When the reaction Zn-O-H* + LaCp3 → Zn-O-La(C5H5)2* + CpH (next cycle's ligand exchange; following O-H* + ZnMe2 → O-ZnMe* + CH4 and then O-ZnMe* + H2O → O-Zn(OH)* + CH4; the grafted Zn is bonded to one O and one OH of the surface) on α-cristobalite SiO2(101) with 4.9 single silanols per nm² (1.63 nm² cell) is calculated with transition-state theory on rev-vdW-DF2//r²SCAN+rVV10 (remark: r2SCAN+rVV10 missed its lab check on barriers; other bonds change too; the products lie above the transition state), the common logarithm of the rate coefficient in s⁻¹ for reaction from the adsorbed state at T = 100 °C is 10.1, the common logarithm of the rate coefficient in s⁻¹ for reaction from the adsorbed state at T = 200 °C is 10.7, the common logarithm of the rate coefficient in s⁻¹ for reaction from the adsorbed state at T = 300 °C is 11.2 and the common logarithm of the rate coefficient in s⁻¹ for reaction from the adsorbed state at T = 400 °C is 11.5.